| Crystal | Space group | Case | Theory | Remark | Result |
|---|---|---|---|---|---|
| baddeleyite-type hafnium oxide | - | Fe substituting for Hf, charge state -1, 5 unpaired electrons | PBEsol | - | d(Fe–O) to the closest O atom 1.95 Å; spring constant for stretching between iron and the closest oxygen atom 4.5 eV/Å²; separation of iron from its 2nd nearest neighbouring oxygen atom 1.95 Å; Fe–O stretching force constant for the 2nd nearest O atom 4.0 eV/Å²; 3rd shortest Fe–O interatomic distance 2.08 Å; Fe–O stretching force constant for the 3rd nearest O atom 1.6 eV/Å² |
| CH₃CH(CH)NCHCH on (010)-oriented NiSi with a mixed Ni/Si terminating layer (crystal axes chosen so that b < a < c) | - | - | optB88-vdW//rev-vdW-DF2 | the same calculation in rev-vdW-DF2 missed its lab check | E_form (ref. CH₄(g), NH₃(g), H₂(g)) 4.04 eV |
| CH₃CH₂CH₂(a) → CH₃CHCH₂(a) + H(a) on the Si-terminated (10-12) face of TaSi₂ | - | - | rev-vdW-DF2 | this method missed its lab check | activation energy from the adsorbed reactant 1.08 eV |
| unsupported (010) nanosheet comprising 6 cationic layers of orthorhombic Pca21-ZrO₂ | - | polar c axis, 2×1 supercell, clean surfaces | one-shot HSE06 on r2SCAN+rVV10 orbitals and geometries | not checked against measurements | surface energy per unit area (mean of both faces) 1.6 J m-2; energy with respect to the bulk monoclinic (P21/c) phase 495.3 meV per cation; energy of the parent bulk crystal relative to the bulk monoclinic (P21/c) phase 62.4 meV per cation |
| the gas-phase dissociative electron attachment e⁻ + SiH2FI → SiH2I + F⁻ | - | - | ωB97M-V//ωB97X-D3(BJ) | not checked against measurements | thermodynamic energy threshold E_thr at 0 K 3.09 eV |
| cubic perovskite strontium titanate | - | Mg substituting for Ti | HSE06 | the host's gap is unsure | (2-/0) charge transition level above the VBM 0.54 eV; (2-/0) charge transition level below the CBM 2.79 eV |
| Ca-doped rocksalt Al₀.₆₇Sc₀.₃₃N with 6.25% cation substitution and charge-compensating vacancies on 2.08% of the nitrogen sites | - | fully relaxed Al₂₉Sc₁₆Ca₃N₄₇ supercell, one special quasi-random structure | r2SCAN+rVV10 | this method missed its lab check | energy referenced to the wurtzite polymorph 97.4 meV per formula unit |
| dissociative ionization of gas-phase SiFBrI by electron impact to give SiFI⁺ + Br + 2e⁻ | - | - | ωB97M-V//ωB97X-D3(BJ) | not checked against measurements | thermodynamic energy threshold E_thr at 0 K 11.43 eV |
| O-terminated TiN(111) with 1 ML O on the sites of the next N layer and H on 1/3 of the O atoms | - | inhibitor layer of butylphosphonic acid (bound by BuPO3H2 → BuPO3H2*), in-plane cell area 1.62 nm² | RPBE//r2SCAN+rVV10 | r2SCAN+rVV10 missed its lab check on layers' densities and losses | reaction energy per added molecule from 3.7 to 4.3 per nm² 0.34 eV; reaction energy per added molecule from 4.3 to 4.9 per nm² 1.42 eV; reaction energy per added molecule from 4.9 to 5.5 per nm² 2.91 eV |
| gas-phase dissociative electron attachment e⁻ + BMe2(OH2) → BMe(OH2) + CH3⁻ | - | - | CCSD(T)//ωB97X-D3(BJ) | not checked against measurements; a ligand is only loosely held, with no true bond | thermodynamic energy threshold E_thr at 0 K 3.02 eV |
| bare Ru(0001) | - | surface Ru atom (bonded to 9 Ru, and to O of the adsorbate; 0.1 Å above the adsorbate-free surface's top heavy atom; one of 4 alike) beside reacted O2 (split into 2 × O (on Ru)), coverage 0.99 per nm² | PBEsol ΔSCF on r2SCAN+rVV10 geometries | other products may be lower | Ru 3d5/2 binding energy (referenced to the Fermi level, calibrated to one measured line) 279.97 eV; Ru 3d5/2 core-level shift with respect to the substrate line -0.03 eV |
| amorphous SiO2 with 4.1 OH per nm² | - | band of the antisymmetric C-H stretch of CH3 bonded to C (2 modes per cell) at the reacting site after the step O-H* + Si(nPr)Cl3 → O-Si(nPr)Cl2* + HCl, 1.5 nm² cell | PBEsol | one small patch, and a learned potential made the glass; the product may have lower forms | ⟨d⟩ of the stretching bonds 1.103 Å |
| rutile TiO₂ supercell (16 formula units) containing 1 oxygen vacancy and 2 Er substituting for Ti | - | lowest-energy configuration found, relaxed to zero stress, space group P1, parent rutile axes with a ≤ b | LDA | the same calculation in PBEsol on the r2SCAN+rVV10 structure missed its lab check; the rutile cell can't hold a distortion that may lower it | ε∞,aa 6.40; high-frequency dielectric constant along b 6.32; ε∞ (E ∥ c) 7.29 |
| amorphous InGaZnO₄ quenched at 270 K/ps | - | In atom (bonded to 5 O at 2.07 to 2.23 Å), no defects, quench #4 | LAK on r2SCAN geometries | such values missed their lab check, which had only other elements; a learned potential made the glass; the sign means little, as η is near 1 | ¹¹⁵In nuclear quadrupole coupling constant (C_Q) -115 MHz |
| CuAl | C2/m | (310) surface, outer planes as cut: Al/Al/Al/Cu at depths of 0.0/0.1/0.2/0.5 Å, axes: 12.1 × 4.1 × 6.9 Å | r2SCAN+rVV10//rev-vdW-DF2 | not checked against measurements | work function 4.6 eV |
| bixbyite indium oxide | Ia-3 | Se substituting for O, charge 0, atom: O with 4 In at 2.14 to 2.28 Å, 2.8 Å from the defect | PBEsol ΔSCF on r2SCAN geometries | such values missed their lab check | O 1s core-electron binding energy shift (ΔCEBE) relative to the pristine lattice -0.26 eV |